{"compound": "orthorhombic BeSiN2", "space_group": "Pna21, No. 33", "system": "copper dopant on a silicon site, sublattice concentration 1/8", "method": "r²SCAN+rVV10", "net magnetic moment of the simulation cell (spin only) [Bohr magnetons]": 3, "max. atomic spin moment ms [Bohr magnetons]": 0.854}
{"compound": "Ca2CuF8", "space_group": "C2/m, No. 12", "method": "r2SCAN", "volume [Å3/atom]": 12.9}
{"compound": "(100)-oriented Cd2Zn3SSe4 surface", "space_group": "C2, No. 5", "system": "slab thickness = 18.2 Å", "method": "r²SCAN+D4", "ionization energy [eV]": 5.69}
{"compound": "SrInSn4", "space_group": "Immm", "method": "r²SCAN+SOC", "average DOS within approximately ±0.4 eV of the Fermi level [states/eV per atom]": 0.405}
{"compound": "(101)-oriented V8W surface", "space_group": "I4/mmm, No. 139", "system": "slab thickness = 11.3 Å", "method": "WC", "average DOS within approximately ±0.2 eV of the Fermi level [states/eV per atom]": 1.320}
{"compound": "MgLaRhGe2", "space_group": "I-4m2", "system": "(100) surface, 6.2 Å film", "method": "PBEsol", "specific surface energy [J/m2]": 1.45}
{"compound": "TiPdGe", "space_group": "F-43m, No. 216", "system": "neutral vacant titanium site, calculated in a cell of 48 atoms", "method": "r2SCAN", "mean outward displacement of first-shell atoms from the defect site [Å]": -0.098, "maximum change in position of a host atom [Å]": 0.098}
{"compound": "(11-20)-oriented HgPbO3 surface", "space_group": "R-3, No. 148", "system": "slab thickness = 8.7 Å", "method": "HSE06", "remark": "doubtful: it includes the strain energy of another functional's geometry", "specific surface energy [J/m2]": 0.64}